Calculations on the (10-14) face of rhombohedral La2O6 in R-3c with DFT (r2SCAN) yield a surface energy per unit area of 0.93 J m⁻².
With r2SCAN+rVV10, we obtain for the (100) face of cubic Ir2As in Fm-3m a work function φ of 5.13 eV.
With DFT (r2SCAN), we obtain for the (11-1) face of monoclinic Al2Ni10Y5 in Cm (spin-restricted) a surface energy per unit area of 1.66 J m⁻².
With DFT (r2SCAN), we obtain for the (012) face of orthorhombic TaTi2O2N in Pmm2 a surface energy per unit area of 2.06 J m⁻².